bare GaAs(110) surface, reaction H2 → H* + H* (dissociative adsorption), 1.35 nm² surface cell | r2SCAN+rVV10 | d(H–As) at the TS (bond formed): 1.82 angstrom | d(H–Ga) at the TS (bond formed): 1.67 angstrom | R(H-H) in the transition-state geometry, bond broken: 1.17 angstrom | lower bound on the size of the imaginary frequency along the reaction coordinate at the TS: 1095 cm⁻¹
Mo5Si3 [I4/mcm], W5Si3-type crystal, [001] tensile test, cell otherwise free to relax | r2SCAN meta-GGA (remark: past the first instability in r2SCAN) | stored elastic energy at 10% elongation: 114.8 meV/atom | stored elastic energy at 12.5% elongation: 164.9 meV/atom | stored elastic energy at 15% elongation: 217.6 meV/atom | stored elastic energy at 17.5% elongation: 271.9 meV/atom | stored elastic energy at 20% elongation: 327.5 meV/atom | stored elastic energy at 22.5% elongation: 384.1 meV/atom